Simulation summary

With rev-vdW-DF2, we obtain for solid Cr(C5H4Me)2 (molecular crystal in the P21/c structure, primitive cell of 4 formula units) (remark: this method missed its lab check on differences between like compounds) a zero-point energy change on sublimation of -3.5 kJ/mol.